- C<sub>20</sub>H<sub>12</sub>F<sub>6</sub>O<sub>4</sub> (P-1, no. 2): r2SCAN+rVV10 shifted to the HSE06 gap RI (long-wavelength limit) 1.76, high-frequency dielectric constant ε<sub>∞</sub> 3.10, optical constant n at 589 nm 1.83, birefringence Δn at long wavelengths 0.521, Δn(589 nm) 0.638, Abbe value 12
- CuAsTe<sub>3</sub> (Cmc2<sub>1</sub>, no. 36): r2SCAN+rVV10 shifted to the HSE06 gap RI (long-wavelength limit) 5.31, high-frequency dielectric constant ε<sub>∞</sub> 28.2, optical constant n at 589 nm 4.81, birefringence Δn at long wavelengths 0.770, Δn(589 nm) 0.554, photon energy hν at the 1 per micron onset of direct absorption 0.56 eV
- Ag<sub>2</sub>Sc<sub>2</sub>NpSe<sub>6</sub> (C2/m, no. 12): r2SCAN+rVV10 shifted to the HSE06 gap RI (long-wavelength limit) 2.83, high-frequency dielectric constant ε<sub>∞</sub> 8.03, optical constant n at 589 nm 3.38, birefringence Δn at long wavelengths 0.187, Δn(589 nm) 0.467, photon energy hν at the 1 per micron onset of direct absorption 1.97 eV
- CIPS (CuInP2S6) (Cc): r2SCAN+rVV10 shifted to the HSE06 gap RI (long-wavelength limit) 2.54, high-frequency dielectric constant ε<sub>∞</sub> 6.43, optical constant n at 589 nm 2.70, birefringence Δn at long wavelengths 0.353, Δn(589 nm) 0.433, photon energy hν at the 1 per micron onset of direct absorption 2.79 eV